Computed values

4H-SiC, Er atom occupying a Si lattice site, 4H, site Si_k, q = +1, 2S = 2, n_def = 1 × 10²⁰ cm⁻³, no phonon-carrier scattering, directional avg. | PBEsol (partly with r²SCAN force constants) + T-matrix and Boltzmann transport (remark: the same calculation in r2SCAN missed its lab check on dopants that give free carriers; the defect's scattering is probably a little low; leaves out scattering by the defect's spin or reorientation; rough, as its electronic state depends on the k-points; sensitive to a small gap between the defect's levels) | phononic thermal conductivity kph at 200 K 148 W m⁻¹ K⁻¹ | phononic thermal conductivity kph at 400 K 97.7 W m⁻¹ K⁻¹ | phononic thermal conductivity kph at 600 K 74.8 W m⁻¹ K⁻¹